The (101) facet of VSb₂ (I4/mcm) (d_slab = 8.4 Å) was studied in LDA (remark: doubtful: it includes the strain energy of another functional's geometry), where its γ_surf equals 0.91 J m⁻².